Computed values

orthorhombic CdCu2S2SiTe2 (Fmm2, No. 42), (110) facet, 5.8 Å thin film by HSE06 → calculated band gap 2.07 eV
rhombohedral Mg2SeTe (R-3m, No. 166), (10-10) facet, 10.4 Å thin film by sX-LDA → calculated band gap 0.61 eV
orthorhombic MoV (Pmmn, No. 59), (100) facet, 9.2 Å thin film by HISS → calculated band gap 0.00 eV
monoclinic Bi3Ca4O14Sb (C2/m, No. 12) by HSE06 → calculated band gap 2.02 eV
Mn5FeCo6 (Cmmm) by HISS → calculated band gap 0.00 eV
orthorhombic Bi3La7N2 (Cmmm, No. 65), (010) facet, 12.7 Å thin film by HSE06 → calculated band gap 0.00 eV
Ag2Co2Cu, (001)-oriented film, around 11 Å in thickness, indices relative to the ordered structure's axes, outermost Ag exchanged for In by r2SCAN → calculated band gap 0.00 eV
orthorhombic SrZn3 (Pmmn, No. 59), (100) facet, 10.7 Å thin film by HISS → calculated band gap 0.00 eV
orthorhombic CuHfPt2 (Pmmn, No. 59) by LDA → calculated band gap 0.00 eV
tetragonal Cl5Cs4Tl (I4, No. 79) by HSE06 → calculated band gap 5.28 eV
tetragonal Al2Co2Ti (I4mm, No. 107) by HSE06 → calculated band gap 0.00 eV
trigonal MgSSe2Zn2 (P3m1, No. 156) by AM05 → calculated band gap 1.65 eV